Calculated properties

At the PET-OMat-S (machine-learned potential) level, monoclinic Ge7SbSi16 (Pm) (middle impurity pair) shows an interaction energy of the pair (negative for attraction) of 0.297 eV.